## FrMnBr3 (P63/mmc)
r2SCAN results
remark: not the ground state
electron effective mass: 1.51 m_0

## Rh2Ni3, (0001) film, about 10 Å thick ({111} on the underlying cubic axes), with Co for the outermost Ni
HSE06 results
D(E) averaged from about 0.2 eV below to about 0.2 eV above EF: 0.375 states/eV per atom
spin polarization around the Fermi energy: -19.44 %
maximum site-projected spin moment: 2.322 μB

## Ti₅C₃P₂ (R-3m, rhombohedral), O at the C position (site 1 of 2), 1 out of 12
r2SCAN results
D(E) averaged from about 0.4 eV below to about 0.4 eV above EF: 0.375 states/eV per atom

## MgZn₃STe₃ (Pm, monoclinic)
r2SCAN results
electron effective mass: 0.18 m_0

## TaW₂B₄ (100) surface (Immm, orthorhombic), 7.7 Å thick layer
rev-vdW-DF2 results
workfunction: 4.9 eV

## SrBi2O6 (P-31m), Al substituting for Bi, 1 in 6
r2SCAN results
net magnetic moment of the simulation cell (spin only): 2 μB
maximum site-projected spin moment: 0.292 μB

## Zr2CoGe (P21/m), (001) surface, 13.7 Å film
r2SCAN+rVV10 results
D(E) averaged from about 0.2 eV below to about 0.2 eV above EF: 0.801 states/eV per atom

## InGa₅N₅As (Cm, monoclinic), neutral N vacancy defect (site 1 of 5), pure-element reservoirs, 36-atom supercell
PBEsol results
defect formation enthalpy ΔHf: 1.7 eV